* α-cristobalite SiO2(101) with 4.9 single silanols per nm², band of the torsion of NH2 bonded to Hf (mixed with the bend of OH bonded to Hf and Si; one mode per cell) at the reacting site after the step O-HfBr3* + NH3 → O-HfBr2(NH2)* + HBr (earlier: HfBr4 binds at O-H and loses Br as HBr), 1.6 nm² cell: rev-vdW-DF2 (remark: such values missed their lab check in r2SCAN+rVV10; the product may have lower forms; less sure, as it couples to atoms that were held) harmonic vibrational frequency 412 1/cm